{"formula": "BaHfP2O8", "sg": "P-3m1", "xc": "HSE", "remark": "doubtful", "directional harmonic mean hole mass ⟨1/m_h*⟩⁻¹ [m_e]": 2.651}
{"formula": "BaHSBr", "sg": "P6_3mc", "case": "keeping the BaHSI lattice", "xc": "WC", "calculated smallest direct gap [eV]": 4.040}
{"formula": "V2Cu3Ir3", "sg": "P-6m2", "xc": "PET-MAD-S 1.6 (machine-learned potential)", "remark": "without LO-TO splitting", "top zone-centre optical mode [1/cm]": 284}
{"formula": "Cd3Se2Te", "sg": "P3m1", "case": "+3% biaxial strain in the (0001) plane", "xc": "HSE", "remark": "without LO-TO splitting", "top zone-centre optical mode [1/cm]": 189}
{"formula": "TaZr2", "sg": "Cmmm", "xc": "PET-OMat-S (machine-learned potential)", "formation enthalpy [eV per atom]": 0.2}
{"formula": "BSiSbN4", "sg": "R3", "xc": "PET-OMat-S (machine-learned potential)", "formation enthalpy [eV per atom]": -0.4}
{"formula": "In5NP4", "sg": "R3m", "xc": "r²SCAN", "lattice parameter a [Å]": 4.056, "c [Å]": 49.77, "ρ [g cm⁻³]": 5.003, "mean NN distance [Å]": 2.436}
{"formula": "PtAuAg2", "sg": "P4mm", "xc": "EAM (force field)", "average volume per atom [Å³/atom]": 16}
{"formula": "Pb3MgSeTe3", "sg": "Amm2", "xc": "r²SCAN", "remark": "without LO-TO splitting", "top zone-centre optical mode [1/cm]": 200}
{"formula": "InGeS3", "sg": "P-31m", "xc": "evGW@r2SCAN", "calculated E_g [eV]": 2.4}
{"formula": "MgCd7SSe7", "sg": "P3m1", "case": "ε_biax = -1.5% in the (0001) plane, all other strains zero", "xc": "HSE", "remark": "without LO-TO splitting", "top zone-centre optical mode [1/cm]": 316}
{"formula": "MgYScHfO6", "sg": "R3", "xc": "HSE", "average volume per atom [Å³/atom]": 12}
{"formula": "Cs3AuC4N4", "sg": "R3c", "xc": "HSE", "remark": "doubtful", "directional harmonic mean hole mass ⟨1/m_h*⟩⁻¹ [m_e]": 9.183}
{"formula": "AgAlSiSe4", "sg": "I-4", "xc": "HSE", "calculated smallest direct gap [eV]": 3.237}
{"formula": "Ag2ZnSnTe4", "sg": "I-4", "case": "+2.25% biaxial strain in the (001) plane", "xc": "r2SCAN+SOC", "average volume per atom [Å³/atom]": 33}
{"formula": "barium iron tantalate (Ba2FeTaO6)", "sg": "Fm-3m", "xc": "MACE-MPA-0 (machine-learned potential)", "remark": "not the ground state", "average volume per atom [Å³/atom]": 14}
{"formula": "NaMoIn2F6", "sg": "Fm-3m", "xc": "HSE", "average volume per atom [Å³/atom]": 16}
{"formula": "TiCuSi2", "sg": "P4/nmm", "xc": "r²SCAN", "density of states N(E) averaged over approximately E_F ± 0.2 eV [states/eV per atom]": 0.468}
{"formula": "rock-salt ScS", "sg": "Fm-3m", "case": "+2.4% uniaxial strain along [110]", "xc": "HSEsol", "lowest optical phonon frequency at Γ (imaginary shown as negative) [1/cm]": 331.9}
{"formula": "In2Sc3P2N3", "sg": "C2/m", "xc": "GGA-PBEsol", "remark": "doubtful: the cell and its end members may not have kept one structure", "alloy formation enthalpy from the C2/m parent compounds In2Sc3N5 and In2Sc3P5 [meV/atom]": 198.1}
{"formula": "La2Si2Te", "sg": "R-3m", "case": "keeping the La2Ge2Te lattice", "xc": "r²SCAN", "density of states N(E) averaged over approximately E_F ± 0.2 eV [states/eV per atom]": 0.374, "isotropically averaged Drude plasma energy [eV]": 3.581, "in-plane Drude plasma frequency [eV]": 4.306, "c-axis Drude plasma frequency [eV]": 1.179, "mean ρ_0 × λ over crystal directions [10⁻¹⁶ Ω m²]": 23.47, "bulk resistivity × MFP, basal plane [10⁻¹⁶ Ω m²]": 16.54}
{"formula": "NaAg2ScCl6", "sg": "R3", "xc": "GGA-PBEsol", "average volume per atom [Å³/atom]": 23}
{"formula": "AgScAu2Si2", "sg": "Amm2", "xc": "r2SCAN+SOC", "density of states N(E) averaged over approximately E_F ± 0.4 eV [states/eV per atom]": 0.284}
{"formula": "TaNb2Sb3", "sg": "Imm2", "case": "at p = 1.5 GPa", "xc": "r²SCAN", "lowest optical phonon frequency at Γ (imaginary shown as negative) [1/cm]": 42.78}
{"formula": "CTe2", "sg": "R-3c", "xc": "r2SCAN+D3(BJ)", "remark": "without LO-TO splitting", "top zone-centre optical mode [1/cm]": 1142}
{"formula": "W2IrPt", "sg": "P4/mmm", "xc": "GGA-PBEsol", "average volume per atom [Å³/atom]": 15}
{"formula": "Al3PAsSb", "sg": "Cm", "case": "at p = 0.5 GPa", "xc": "HSE", "calculated E_g [eV]": 1.5}
{"formula": "Be2RuH6", "sg": "Fm-3m", "xc": "PET-OMAD-S (machine-learned potential)", "remark": "without LO-TO splitting", "top zone-centre optical mode [1/cm]": 2207}
{"formula": "HfTaNb7", "sg": "Cm", "xc": "r²SCAN", "mean separation ⟨d⟩ between tantalum and its 8 closest neighbors [Å]": 2.884, "mean separation ⟨d⟩ between hafnium and its 8 closest neighbors [Å]": 2.935}
{"formula": "MgNiAgIn", "sg": "F-43m", "xc": "GGA-PBEsol", "lowest optical phonon frequency at Γ (imaginary shown as negative) [1/cm]": 101.6, "EPC constant λ": 0.310, "300 K electron mean free path [nm]": 13.96}
{"formula": "Li2AgAsS4", "sg": "I-42m", "case": "biaxial ε_∥ = +4.5%, (100) plane", "xc": "optB88-vdW", "calculated E_g [eV]": 1.4}
{"formula": "CsGeF3", "sg": "R3c", "xc": "MVS", "directional harmonic mean hole mass ⟨1/m_h*⟩⁻¹ [m_e]": 1.466}